Calculated properties

formula & space group & method & remark & final-state energy E$_{FS}$ for H$_{2}$S dissociation (adjacent fragments, RPBE) [eV] \\
\hline
La$_{2}$Pd$_{4}$GaGe$_{3}$(112) surface & P$\bar{4}$m2, no. 115 & RPBE & on (112), S next to La and Pd, H to Ga, La and Pd & -0.86 \\